Calculated properties

With AM05, we obtain for MgCd4HgSe6 (space group Cm, #8) an electron band mass of 0.07 m_e.
Calculations on a sheet of VS2 (space group P-3m1, #164) (layer count 3) with PBE+D3(BJ) yield an electronic density of states near the Fermi level (within about 0.2 eV) of 0.682 states/eV per atom.
Calculations on C (space group Fd-3m, #227) with GW (G0W0 from PBE) yield a theoretical band gap of 5.5 eV. As measured, it has a band gap of 5.5 eV (diamond, 300 K).
With DFT-r2SCAN, we obtain for D019 Ti3Ga (space group P6_3/mmc, #194) a ΔE_f of -0.4 eV atom⁻¹.
Calculations on Pb substituting for Ga in K2NaGaAs2 (space group C2/c) (1 in 4) with mBJ (remark: doubtful) yield a total magnetic moment per cell of 1 μB.
Calculations on ZrWC2 (space group P-6m2, #187) with PET-OMAD-S (machine-learned potential) (remark: without LO-TO splitting) yield a highest optical phonon frequency at Γ of 703 cm-1.
Calculations on Cu3In2AlO6(100) surface (space group C2/m, #12) (d_slab = 10.1 Å) with RPBE yield an E_vac − E_CBM of 4.3 eV.
With PBE+D3(BJ), we obtain for a Bi_{Te} center in Ga4TeSe2S (space group P3m1, #156) (on 1 of 4 sublattice sites) a lattice parameter along the a axis of 3.783 Å, a c-axis lattice parameter of 16.16 Å, an average bond length at the dopant site (3 nearest neighbors) of 2.727 Å and a ΔV_atom/V_atom of -0.280 %.
Calculations on Cd substituting for Al in LiAlSi (space group P4/nmm) (12.5% Cd) with DFT-r2SCAN yield an electronic density of states near the Fermi level (within about 0.4 eV) of 0.148 states/eV per atom.
Calculations on IrO2 (space group Pa-3) with r2SCAN+D3(BJ)-ATM yield a ΔE_f of -0.9 eV atom⁻¹. As measured, IrO2 (P42/mnm) has a formation enthalpy of -0.8298 eV/atom.
With DFT-PBEsol, we obtain for the (001) surface of Na4IrO4 (space group I4/m) (7.0 Å film) a mean NN distance of 2.077 Å, a slab thickness d between the centres of the outermost atoms of 4.740 Å and a shortest interatomic distance of 1.914 Å.
With DFT-PBEsol, we obtain for AgInBi(100) surface (space group Imm2, #44) (d_slab = 6.4 Å) a vacuum work function of 3.9 eV.